First-principles data

## Ge2 In2 S7 (space group No. 227)
DFT-PBEsol results
V/N: 20.3 Å^3/atom